Simulation summary

When a Ga atom (bonded to 5 O at 1.84 to 2.08 Å) in low-density a-InGaZnO$_4$ model with ρ = 5.24 g·cm⁻³ (defect-free, quenched sample 4) is calculated with r²SCAN with semicore states (remark: such values missed their lab check; a learned potential made the glass), the ⁷¹Ga NMR quadrupolar coupling parameter C_Q is 11.5 MHz.